low quartz (SiO2), F_{O}–F_{i} complex, charge 0, C1 symmetry, local vibrational mode: the highest of 2, mainly a stretch of Si-F, in a phonon gap; r2SCAN; share of the mode's kinetic energy (on the defect's F with the shorter distance to its nearest Si) 0.41; share of the mode's kinetic energy (on a Si 1.58 Å from the defect's F) 0.34; share of the mode's kinetic energy (on the defect's F with the longer distance to its nearest Si) 0.08; share of the mode's kinetic energy (on a Si 1.59 Å from the defect's F) 0.07; angle of the motion from the c axis (for the defect's F with the shorter distance to its nearest Si) 61 degrees
Si(100)-(2×1) with two H per dimer, one on each dimer atom, reaction GeH4 → GeH3* + H* (opening one of the surface's Si-Si bonds), 1.18 nm² cell; HSE06-D3(BJ)//r²SCAN+rVV10 (remark: r2SCAN+rVV10 missed its lab check on barriers); activation barrier (from the adsorbed state) 2.30 eV; transition-state energy (relative to the separated reactants) 2.01 eV
Pca2_1 HfO2 (101) slab in vacuum (12 cation layers), polar axis c, with 3 H2O taken up on each face and 1 × (H⁺ taken off on the positive face and H⁺ added on the negative face) per 36 Å² cell; r²SCAN+rVV10 (remark: not checked against measurements); mean bond length in cation layer 1 (counted from the polarization's positive face) 2.091 Å; mean bond length in cation layer 2 (counted from the polarization's positive face) 2.153 Å; mean bond length in cation layer 3 (counted from the polarization's positive face) 2.129 Å; mean bond length in cation layer 4 (counted from the polarization's positive face) 2.130 Å; mean bond length in cation layer 5 (counted from the polarization's positive face) 2.131 Å; mean bond length in cation layer 6 (counted from the polarization's positive face) 2.131 Å
MgPt5P (magnesium platinum phosphide) (P4/mmm, tetragonal), r2SCAN structure; r²SCAN + spin-orbit coupling; mean Fermi velocity 5.29 ×10⁵ m/s
protonation of adsorbed acac by CH3CH2OH* to form Hacac* and CH3CH2O* on Mo(110), Hacac: acetylacetone (enol), acac: acetylacetonate; optB88-vdW//rev-vdW-DF2 (remark: the same calculation in rev-vdW-DF2 missed its lab check; a lower minimum lies just before the saddle); activation barrier from the separately adsorbed reactants 0.16 eV
short-circuited Pd(111)/wurtzite AlN(0001)/Pd(111) capacitor, 8 cation planes thick, fcc Pd strained to fit the film, abrupt single-domain model; r²SCAN+rVV10 (remark: not checked against measurements); lower principal strain of the electrode to fit the film (positive if tensile) -2.6 %; higher principal strain of the electrode to fit the film (positive if tensile) -2.6 %
InGaZnO4 (P2/m), N on O's site next to a vacancy of O, Ga and Zn ordered in rows, charge 0, spin 1/2, on the O site with 2 Ga and 2 Zn at a mean 1.99 Å and the O site with 2 Ga and 2 Zn at a mean 2.03 Å, about C1 symmetry, nucleus: In with 6 O at 2.16 to 2.24 Å, 4.85 Å from the atom with the most spin; PBEsol on HSE06 geometries (remark: this charge is never the stable one; the isotropic part lacks core polarization); isotropic ¹¹⁵In hyperfine coupling a 78.0 MHz; axial ¹¹⁵In hyperfine coupling b (A∥ = a + 2b) 0.50 MHz
Ru (0001), bare, dichlorobis(cyclopentadienyl)hafnium adsorbed on a full inhibitor layer of (dimethylamino)trimethylsilane (bound by SiMe3(NMe2) → SiC5H14N* + ½ H2; 1.9 per nm²), 1.57 nm² cell, gas at 10 Pa; transition-state theory on r²SCAN+rVV10 (remark: not checked against measurements; with estimated vibrations); log10 of the equilibrium fractional coverage by the intact molecule, ignoring reactions (250 °C) -9.1
NH2/NH-terminated amorphous Si3N4 (4.3 NH2/nm², 4.3 NH/nm²), reaction N-H* + Hf(NMe2)4 → N-Hf(NMe2)3* + HNMe2 (Hf(NMe2)4 = tetrakis(dimethylamido)hafnium) at a full inhibitor layer of acetic acid (bound by AcOH + NH2* → C2H3O2* + NH3; 4.3 per nm²), less one molecule per cell,, 1.16 nm² cell, gas at 10 Pa; transition-state theory on optB88-vdW//r²SCAN+rVV10 (remark: not checked against measurements; its edge-sharing tetrahedra may be unusually reactive; one patch of a glass that a learned potential made; the slab has a lower form; with estimated vibrations); log10 of the net rate per site in s⁻¹, ignoring competing reactions (150 °C) -3.9; log10 of the net rate per site in s⁻¹, ignoring competing reactions (250 °C) -4.1; log10 of the net rate per site in s⁻¹, ignoring competing reactions (350 °C) -4.2
AlN (aluminum nitride), P_{Al}, in its lowest form at each charge; HSE06 (remark: not checked against measurements); relaxation volume (charge 0) 3.6 Å³; slope of the formation energy with tensile biaxial strain in the (001) plane (charge 0) 97 meV/%; slope of the formation energy with tensile strain under uniaxial stress along [100] (charge 0) 35 meV/%
tetragonal (P42/nmc) Hf0.5Zr0.5O2 with Be on 3.12% of the cation sites and compensating vacancies on 1.56% of the O sites, clamped to the polar phase's (111) plane at +2% biaxial strain, in its own lowest orientation, one quasi-random Zr16Hf15BeO63 cell; r2SCAN (remark: the same calculation in r2SCAN+rVV10 missed its lab check; the tetragonal cell is distorted, and is tetragonal only on average); mean static permittivity (at fixed strain) 29.1; static permittivity normal to the film (at fixed strain, with its fourfold axis at about 55° to the film's normal) 25.4; lowest principal static permittivity (at fixed strain) 21.6; middle principal static permittivity (at fixed strain) 28.4; highest principal static permittivity (at fixed strain) 37.4
O-loss channel forming MoOI2⁻ in DEA to gaseous MoO2I2; ωB97M-V//ωB97X-D3(BJ) (remark: not checked against measurements; unsure, as CCSD(T) disagrees); thermochemical threshold energy at 0 K 3.18 eV
bare Cu(100), ordered monolayer of the alkyne C10H18 (R-C≡CH → RCC* + ½ H2, R = octyl); BEEF-vdW on rev-vdW-DF2 geometries (remark: this kind of calculation missed its lab check); packing density with the lowest energy per molecule (out of 3.94, 4.51 and 5.26) 5.26 molecules/nm²
SiH2(NEt2)2 adsorbed on bare anatase TiO2(101), coverage 0.52 per nm², intact; r²SCAN+rVV10 (remark: partly dissociated, with a bond stretched by over 18%; at best metastable, as a reacted form is lower in r2SCAN+rVV10); deformation energy of the surface 2.26 eV; deformation energy of the adsorbate 4.31 eV; interaction energy of the deformed adsorbate and surface -7.90 eV; nonlocal dispersion term of the adsorption energy -0.85 eV
the gas-phase ion-pair formation e⁻ + InCl2(NMe2) → InCl2⁻ + NMe2⁺ + e⁻; PBE0-D3(BJ)//ωB97X-D3(BJ) (remark: not checked against measurements; a ground state's spin is unsure; the ion is taken intact, though it has a lower isomer); thermochemical threshold energy at 0 K 7.67 eV
gas-phase dissociative ionization e⁻ + Si(NMe2)2 → Si(NMe2)⁺ + NMe2 + 2 e⁻; PBE0-D3(BJ)//ωB97X-D3(BJ) (remark: not checked against measurements); thermochemical threshold energy at 0 K 9.91 eV
missing O atom with N added, near the boundary of amorphous Al2O3 on amorphous InGaZnO4, 2.4 Å into the amorphous InGaZnO4 from interface 1; HISS (remark: one site in one model; includes a wider rearrangement of the stack; the same calculation in HSE06 missed its lab check); transition level above valence band of amorphous InGaZnO4 (+1/-1) 2.45 eV
clean Si0.25Ge0.75(001)-2×1, band of the rock of SiH3 bonded to Si (2 modes per cell) at the reacting site after the step Si2H6(g) → Si2H5* + H* (at the two atoms of one dimer (bare Si and bare Si)), 2.5 nm² cell; rev-vdW-DF2 (remark: the product may have lower forms); harmonic wavenumber (intensity-weighted mean) 492 cm-1
Σ83 (735)[11-2] symmetric tilt grain boundary in diamond-cubic C; HSE06 (remark: from thin grains and few k-points, so it can be tenths of an eV off); calculated band gap 5.52 eV; highest occupied level relative to the bulk valence band maximum -0.24 eV; lowest empty level relative to the bulk conduction band minimum -0.08 eV
antipolar Pbca ZrO2 (001) slab in vacuum (8 cation layers), indexed on a 10.1 × 5.3 × 5.1 Å cell, bare; r²SCAN+rVV10 (remark: not checked against measurements); mean cation Bader charge in cation layer 1 (counted from the surface, mean of both faces) 2.59 e; mean cation Bader charge in cation layer 2 (counted from the surface, mean of both faces) 2.67 e; mean cation Bader charge in cation layer 3 (counted from the surface, mean of both faces) 2.68 e; mean cation Bader charge in cation layer 4 (counted from the surface, mean of both faces) 2.68 e
Ir(111) surface with adsorbed Ir(CH3C(O)CC(CH3)O); rev-vdW-DF2 (remark: this method missed its lab check); formation energy (against Ir(s), CH4(g), H2O(g) and H2(g)) 5.81 eV
Ni2Si (Pnma), C trapped at a vacancy of Ni, the lowest of the inequivalent Ni sites; r²SCAN+rVV10 on rescaled r²SCAN geometries (remark: not checked against measurements); log10 of the vacancies per host atom needed to trap half of the C (100 °C) -6.8; log10 of the vacancies per host atom needed to trap half of the C (400 °C) -4.2; log10 of the vacancies per host atom needed to trap half of the C (800 °C) -3.0
Co (P63/mmc, hexagonal), (0001) cleavage through a layer of interstitial H, 38.25 H per nm² or 2 per primitive cell of the plane, neutral cell, cut between atomic planes 1.98 Å apart; r²SCAN+rVV10 on rescaled PBEsol geometries (remark: not checked against measurements); relaxed work of separation (both faces together) 1.397 J/m²
gas-phase dissociative electron attachment e⁻ + Ta(NMe2)5 → Ta(NMe2)4⁻ + NMe2; r²SCAN-D4//ωB97X-D3(BJ) (remark: not checked against measurements); thermochemical threshold energy at 0 K 3.11 eV